DFT results

Q: What does r2SCAN give for O_i defect in amorphous Ga-Zn oxide, cation ratio Ga:Zn = 1:5 (at a site where it rests at charge 0 as a peroxide ion, with O bonded to Zn at 1.93 Å, Zn at 2.08 Å, and O bonded to Zn at 1.94 Å, Zn at 1.98 Å, Fermi level at the conduction band minimum, against ½O2) (remark: a learned potential made the glass; not checked against measurements, and a related check on crystals missed; one site in one model; includes a lasting rearrangement of the glass)?
A: The formation energy (charge -2) is -1.30 eV.

Task: estimate the HISS result for the N dopant at the O site of amorphous In-Zn-O with cation ratio In:Zn = 5:1 (at an O site originally bonded to Zn at 2.04 Å, In at 2.27 Å, In at 2.32 Å, In at 2.43 Å, In at 2.53 Å, Fermi level at the conduction band minimum, against ½N2 and ½O2) (remark: a learned potential made the glass; not checked against measurements, and a related check on crystals missed; a single hole may be bound too weakly; one site in one model).
Answer: formation energy (charge 0) 4.66 eV

Q: What does HSE06 give for F_O in amorphous In-Ga-Zn-O (In:Ga:Zn = 2:2:1) (at an O site originally bonded to Ga at 1.87 Å, Ga at 1.90 Å, In at 2.33 Å, Fermi level at the conduction band minimum, against ½F2 and ½O2) (remark: a learned potential made the glass; not checked against measurements; one site in one model)?
A: The formation energy (charge +1) is -0.84 eV and the formation energy (charge -1) is 1.25 eV.

Q: What does optB88-vdW//rev-vdW-DF2 give for the cyclo-CCCH2CH2CCHCH2CH adsorption structure on Ru(0001) (remark: the same calculation in rev-vdW-DF2 missed its lab check)?
A: The formation energy (against CH4(g) and H2(g)) is 7.07 eV.

Task: estimate the r2SCAN result for an N vacancy close to the SiO2/GaN interface for the two polar orientations of GaN (5.9 Å into the GaN from interface 2, the N face, (000-1), of GaN against SiO2, at a site bonded to 4 Ga, Fermi level at the VBM of GaN, against N2 molecules) (remark: one site in one model; not checked against measurements).
Answer: formation energy (charge +2) 1.94 eV, formation energy (charge +1) 1.83 eV, formation energy (charge 0) 4.20 eV and formation energy (charge -1) 6.73 eV

Task: estimate the r2SCAN result for hydrogen interstitial near the interface between orthorhombic Hf0.5Zr0.5O2(100) and amorphous SiO2 (4.1 Å into the orthorhombic Hf0.5Zr0.5O2 from interface 2, bonded to 1 O at charge +1, bonded to 1 Hf + 2 Zr at charge -1, Fermi level at the VBM of orthorhombic Hf0.5Zr0.5O2, against H2 molecules) (remark: one site in one model; not checked against measurements).
Answer: formation energy (charge -1) 4.31 eV

Task: estimate the optB88-vdW//rev-vdW-DF2 result for SiH adsorbed on Sc/Si-terminated ScSi(010) (axes c < a < b) (remark: the same calculation in rev-vdW-DF2 missed its lab check; the program warned about an electronic state).
Answer: formation energy (against SiH4(g) and H2(g)) -0.78 eV

Task: estimate the HSE06 (relaxed in HSE06) result for F_O in a-InGaZnO4 (at an O site originally bonded to Ga at 1.82 Å, In at 2.10 Å, In at 2.11 Å, Fermi level at the conduction band minimum, against ½F2 and ½O2) (remark: a learned potential made the glass; not checked against measurements; one site in one model).
Answer: formation energy (charge +1) -1.13 eV

Q: What does optB88-vdW//rev-vdW-DF2 give for Mo(NH2)F3 adsorbed on the Mo/N-terminated (001) surface of β-Mo2N (remark: the same calculation in rev-vdW-DF2 missed its lab check)?
A: The formation energy (against Mo(s), HF(g), NH3(g) and H2(g)) is -5.37 eV.

Q: What does r2SCAN give for an interstitial N2 in amorphous InGaZnO_x (In:Ga:Zn = 2:1:2) (at a site beside a void where it rests at charge 0 as an N2 molecule, with N bonded to Zn at 2.34 Å, and N bonded to no metal, Fermi level at the conduction band minimum, against N2 gas) (remark: a learned potential made the glass; not checked against measurements; without dispersion; one site in one model)?
A: The formation energy (charge 0) is 1.29 eV.

Task: estimate the RPBE//rev-vdW-DF2 result for CH3CCH3 adsorbate on Al3Ti(110), Al-terminated (remark: the same calculation in rev-vdW-DF2 missed its lab check).
Answer: formation energy (against CH4(g) and H2(g)) 3.24 eV

Task: estimate the optB88-vdW//rev-vdW-DF2 result for CH adsorbed on W(110) (remark: the same calculation in rev-vdW-DF2 missed its lab check).
Answer: formation energy (against CH4(g) and H2(g)) -0.05 eV

Task: estimate the r2SCAN result for the F dopant at the O site of amorphous In-Zn-O with cation ratio In:Zn = 1:5 (at an O site originally bonded to Zn at 1.94 Å, Zn at 1.94 Å, Zn at 2.03 Å, Zn at 2.14 Å, Fermi level at the conduction band minimum, against ½F2 and ½O2) (remark: a learned potential made the glass; not checked against measurements; one site in one model; in a larger cell the conduction band may take its electrons).
Answer: formation energy (charge -1) 0.27 eV

Task: estimate the optB88-vdW//rev-vdW-DF2 result for TiI adsorbed on C54-TiSi2(111) with Si termination (remark: the same calculation in rev-vdW-DF2 missed its lab check).
Answer: formation energy (against Ti(s), HI(g) and H2(g)) -2.49 eV

Task: estimate the HSE06 (relaxed in HSE06) result for the N dopant at the O site of amorphous Ga-Zn-O with cation ratio Ga:Zn = 1:2 (at an O site originally bonded to Zn at 1.95 Å, Zn at 1.97 Å, Zn at 2.00 Å, Zn at 2.02 Å, Fermi level at the conduction band minimum, against ½N2 and ½O2) (remark: a learned potential made the glass; not checked against measurements, and a related check on crystals missed; one site in one model).
Answer: formation energy (charge +1) 5.76 eV, formation energy (charge 0) 4.41 eV and formation energy (charge -1) 3.71 eV

Q: What does DD-PBE0 give for an interstitial O2 molecule in amorphous In-Ga-Zn oxide (In:Ga:Zn = 1:1:4) (at a site beside a void where it rests at charge 0 as a triplet O2 molecule, with O bonded to no metal, and O bonded to Zn at 2.38 Å, Fermi level at the conduction band minimum, against O2 gas) (remark: a learned potential made the glass; not checked against measurements, and a related check on crystals missed; without dispersion; one site in one model)?
A: The formation energy (charge 0) is 1.38 eV, the formation energy (charge -1) is 0.07 eV and the formation energy (charge -2) is -0.98 eV.